First-principles data

Compound; Case; Functional; Remark; Lowest-formation-energy charge state with the Fermi level at the valence band edge of 4H-SiC [e]; q at E_F = E_CBM (4H-SiC) [e]
near-interface H-decorated C_Si defect in the polar-face SiO2/4H-SiC stack; 3.2 Å inside 4H-SiC from interface 1, SiO2/4H-SiC on the (0001) Si face; HSE06 hybrid DFT; "one site in one model; shallow levels aren't counted; the passivant doesn't stay bonded at the defect"; 1; -1